MnVRh₁₀ [Imm2, no. 44] | OFR2 (remark: not the ground state) | density of states within about 0.4 eV of the Fermi level: 1.232 states/eV per atom | spin polarisation near the Fermi level: 9.84 % | largest spin moment on one atom: 3.097 μB
TaNb3Fe8 [R3m], no spin | PBEsol | density of states within about 0.4 eV of the Fermi level: 1.513 states/eV per atom | energy relative to the ferromagnetic start: 27.35 meV per Fe atom
Pd₇AuIn₄ [P6̄m2, no. 187] | r2SCAN | density of states within about 0.4 eV of the Fermi level: 0.345 states/eV per atom
FePt3 [I4/mmm] | PBEsol (remark: not the ground state) | density of states within about 0.4 eV of the Fermi level: 1.186 states/eV per atom | largest spin moment on one atom: 3.085 μB | magnetocrystalline anisotropy per volume (positive for an easy axis): 2.828 MJ/m³ | orbital moment of the most magnetic element: 0.102 μB [experiment: FePt3 (Cu3Au type, Pm-3m): ordered moment = 3.3 μB (for Fe, atomically ordered, neutron diffraction); FePt3 (chemically disordered, Fm-3m): magnetic anisotropy constant = 0.006 MJ/m³ (film, uniaxial Ku, disordered by ion irradiation)]
V₈Ga₄BC₃ [R3m, no. 160] | r2SCAN | density of states within about 0.4 eV of the Fermi level: 0.510 states/eV per atom
TiPt3Se6Te2 [P3m1], on the lattice of HfPt3Se6Te2 | rev-vdW-DF2 | density of states within about 0.4 eV of the Fermi level: 0.450 states/eV per atom | spin polarisation near the Fermi level: 7.99 % | largest spin moment on one atom: 0.147 μB
Co₁₁Si₅ [Pm3̄m, no. 221] | HSE06 | density of states within about 0.4 eV of the Fermi level: 0.134 states/eV per atom | spin polarisation near the Fermi level: 49.21 % | largest spin moment on one atom: 2.234 μB
Mo3VSe4Te4 [Pm], -4.5% uniaxial strain along [010], other dimensions held | PBEsol | density of states within about 0.4 eV of the Fermi level: 0.390 states/eV per atom
Lu₆Se₅ [C2/m, no. 12], -1.6% isotropic strain within the (001) plane | HSE06 | density of states within about 0.4 eV of the Fermi level: 0.448 states/eV per atom
Ni₅S₅O₃ [Cm, no. 8] | optB86b-vdW | density of states within about 0.4 eV of the Fermi level: 0.632 states/eV per atom
InSb [Cmcm, no. 63] | r2SCAN | density of states within about 0.4 eV of the Fermi level: 0.377 states/eV per atom | energy relative to the C2/m structure: -199.3 meV/atom
SrLa₃Mg₄ [Cmmm, no. 65] | HSE06 | density of states within about 0.4 eV of the Fermi level: 0.865 states/eV per atom